DFT results

| Crystal | Symmetry | Functional | Result | experiment |
|---|---|---|---|---|
| ZrCoAs$_{2}$ | P4/nmm, no. 129 | DFT (r2SCAN) | shortest Co–As bond length 2.34 Å; first-neighbor distance r(As–As) 2.71 Å; shortest Zr–As bond length 2.87 Å | - |
| silver(II) fluoride | Cmce, no. 64 | DFT (r2SCAN) | formation energy from the elements -1.33 eV/atom | AgF2 (Pbca): formation enthalpy = -364.9 kJ/mol (298 K) |